Compound & Symmetry & Case & Method & Surface energy per unit area [J m-2] \\
\hline
NiMn(BO3)2 & R-3 & (0001) surface & r2SCAN+U & 1.21 \\
NF3 & P63mc & (11-20) surface & r2SCAN+rVV10 & 0.08 \\